Ca$_3$ZnAl$_3$ in #12 | r2SCAN meta-GGA | bulk modulus: 43 GPa